Calculated properties

We ran ωB97X-D3(BJ) on gaseous Ta(OEt)3⁺ (doublet, cation of: triethoxotantalum) and found that its Hirshfeld charge on the Ta atom is 0.93 e, its Hirshfeld charge on each ethoxo ligand is 0.02 e, its Hirshfeld spin population on the Ta atom is 0.98 and its Hirshfeld spin population on each ethoxo ligand is 0.01.
We ran ωB97X-D3(BJ) on gaseous TaEtCl (name: chloro(ethyl)tantalum) (remark: a ground state's spin is unsure) and found that its Hirshfeld charge on the Ta atom is 0.26 e, its Hirshfeld charge on the ethyl ligand is -0.06 e, its Hirshfeld charge on the Cl atom is -0.20 e, its Hirshfeld spin population on the Ta atom is 0.97, its Hirshfeld spin population on the ethyl ligand is 0.02 and its Hirshfeld spin population on the Cl atom is 0.01.
We ran ωB97X-D3(BJ) on gaseous TaI4 (name: tantalum tetraiodide) and found that its Hirshfeld charge on the Ta atom is 0.28 e, its Hirshfeld charge on each I atom is -0.07 e, its Hirshfeld spin population on the Ta atom is 0.76 and its Hirshfeld spin population on each I atom is 0.06.
When gaseous Ta(NtBu)(NEtMe)3 (name: (tert-butylimido)tris(ethylmethylamido)tantalum (TBTEMT)) is calculated with ωB97X-D3(BJ), the Hirshfeld charge on the Ta atom is 0.66 e, the Hirshfeld charge on the tert-butylimido ligand is -0.30 e, the least positive Hirshfeld charge on one ethylmethylamido ligand is -0.14 e and the most positive Hirshfeld charge on one ethylmethylamido ligand is -0.09 e.
When gaseous TaF2(NH2)⁺ (doublet, cation of: amidodifluorotantalum) is calculated with ωB97X-D3(BJ), the Hirshfeld charge on the Ta atom is 1.14 e, the Hirshfeld charge on each F atom is -0.14 e, the Hirshfeld charge on the amido ligand is 0.13 e, the Hirshfeld spin population on the Ta atom is 0.99, the Hirshfeld spin population on each F atom is 0.01 and the Hirshfeld spin population on the amido ligand is -0.01.
We ran ωB97X-D3(BJ) on gaseous Ta(allyl)Cl4⁻ (doublet, anion of: (allyl)tetrachlorotantalum) and found that its Hirshfeld charge on the Ta atom is 0.43 e, its Hirshfeld charge on the allyl ligand is -0.24 e, its least positive Hirshfeld charge on one Cl atom is -0.33 e, its most positive Hirshfeld charge on one Cl atom is -0.28 e, its Hirshfeld spin population on the Ta atom is 0.69 and its Hirshfeld spin population on the allyl ligand is 0.16.
We ran ωB97X-D3(BJ) on gaseous TaF5⁻ (doublet, anion of: tantalum pentafluoride) and found that its Hirshfeld charge on the Ta atom is 0.60 e, its Hirshfeld charge on each F atom is -0.33 e, its Hirshfeld spin population on the Ta atom is 0.84 and its Hirshfeld spin population on each F atom is 0.04.
When gaseous TaCl5(thf)⁻ (doublet, anion of: pentachloro(tetrahydrofuran)tantalum) is calculated with ωB97X-D3(BJ), the Hirshfeld charge on the Ta atom is 0.40 e, the least positive Hirshfeld charge on one Cl atom is -0.30 e, the most positive Hirshfeld charge on one Cl atom is -0.29 e, the Hirshfeld charge on the tetrahydrofuran ligand is 0.11 e, the Hirshfeld spin population on the Ta atom is 0.76 and the lowest Hirshfeld spin population on one Cl atom is 0.02.